Simulation summary

DFT-r2SCAN predicts that orthorhombic Co2ZrSi (space group Cmcm, #63) has an atomic volume of 13.8 Å³ per atom.